Calculated properties

- CuMgBeAlS4 (space group #7): r²SCAN, averaged at 300 K, over all directions average hole effective mass 4.75 mₑ
- Cu2Al2TeS3 (space group C2): r²SCAN, averaged at 300 K, over all directions average hole effective mass 0.90 mₑ
- Ag2MgSn2Cl8 (space group Pnn2): r²SCAN+rVV10, without spin-orbit coupling, averaged at 300 K, over all directions average hole effective mass 0.84 mₑ
- clinoenstatite-type MgGeO3: r²SCAN+rVV10, averaged at 300 K average hole effective mass 2.13 mₑ
- Cd(OH)F (space group #186): r²SCAN+rVV10, averaged at 300 K average hole effective mass 2.64 mₑ
- CaC2-III (space group #12): r²SCAN, averaged at 300 K, over all directions average hole effective mass 3.86 mₑ
- calcium oxide (CaO2) (space group #205): r²SCAN, averaged at 300 K, over all directions average hole effective mass 3.06 mₑ
- Mg3Be8Al6Ge2N16 (space group #164): r²SCAN, without spin-orbit coupling, averaged at 300 K average hole effective mass 1.93 mₑ
- beta-KrF2: r²SCAN+rVV10, averaged at 300 K average hole effective mass 2.21 mₑ
- lead gallium fluoride (PbGaF7) (space group #74): r²SCAN+rVV10, averaged at 300 K average hole effective mass 19.12 mₑ
- ordered ZnSe0.2S0.8 (space group #119): r²SCAN, averaged at 300 K, over all directions average hole effective mass 0.77 mₑ
- Rh15Ir(BO3)16 (space group #148): r²SCAN, without spin-orbit coupling, averaged at 300 K, over all directions (remark: or more) average hole effective mass 50.00 mₑ
- zinc beryllium sulfide (ZnBe4S5) (space group #4): r²SCAN, averaged at 300 K, over all directions average hole effective mass 1.09 mₑ
- Na2SrTeI2 (space group #72): r²SCAN+rVV10, without spin-orbit coupling, averaged at 300 K, over all directions average hole effective mass 1.09 mₑ
- SiC (space group P42/mnm): r²SCAN, averaged at 300 K, over all directions average hole effective mass 0.62 mₑ; vs experiment: SiC (4H, P63mc): hole mass 1 m_e (density-of-states)
- lithium zinc aluminum sulfide (LiZnAlS3) (space group #4): r²SCAN, averaged at 300 K, over all directions average hole effective mass 1.64 mₑ